Computed values

the (21-31) twin in hcp Ru with Mn atoms at the boundary (1.07 at/nm² of solute) was studied in DFT (PBEsol) (remark: the same calculation in r2SCAN missed its lab check), where its segregation energy from its most stable site in bulk Ru (negative if bound) (most stable site) equals -0.32 eV.